DFT results

compound & functional & interfacial distance [Å] \\
\hline
Cu(001) on HfO2(001) (baddeleyite structure) & r²SCAN+rVV10 & 1.66 \\
Ir(001) on top of LaScO$_{3}$(001) & r²SCAN+rVV10 & 1.99 \\
Sb(0001) on CaCO3(10−14) (calcite structure) & r²SCAN+rVV10 & 2.85 \\
Ru(0001) on top of MgWO$_{4}$($\bar{1}$11) & r²SCAN+rVV10 & 1.73 \\
Mo(110) on top of CaF$_{2}$(111) & r²SCAN+rVV10 & 2.39 \\
Cr(110) on top of Ti-terminated CaTiO$_{3}$(010) & r²SCAN+rVV10 & 1.23 \\
Cu$_{3}$Au(111) on top of ZnF$_{2}$(100) & r²SCAN+rVV10 & 1.98 \\
Ni(111) on top of SnO$_{2}$(100) & r²SCAN+rVV10 & 1.31 \\
Ir(001) on TiO2(101) (anatase structure) & r²SCAN+rVV10 & 1.55 \\
Al(111) on top of PdSi(011) & r²SCAN+rVV10 & 1.89 \\
Pd(001) on top of Ca-terminated CaSnO$_{3}$(010) & r²SCAN+rVV10 & 2.31 \\
In(101) on top of NaTaO$_{3}$(120) & r²SCAN+rVV10 & 2.32 \\
Cd(0001) on top of Ta$_{3}$N$_{5}$(110) & r²SCAN+rVV10 & 2.29 \\
CuAu(101) on top of corundum-structured Al$_{2}$O$_{3}$(11$\bar{2}$0) & r²SCAN+rVV10 & 1.95 \\
Ir(111) on top of WO$_{3}$(001) & r²SCAN+rVV10 & 2.00 \\
In(101) on top of Ta$_{3}$N$_{5}$(110) & r²SCAN+rVV10 & 2.25 \\